Computed values

| crystal | system | functional | remark | energy of the segregated solute minus that of the solute on a substitutional site in bulk Ir [eV] |
|---|---|---|---|---|
| silver at the Σ3 (112)[1-10] symmetric tilt grain boundary in fcc iridium | substituting on the most open Ir site, one solute atom per 0.72 nm² | DFT-r2SCAN | this method missed its lab check | -0.45 |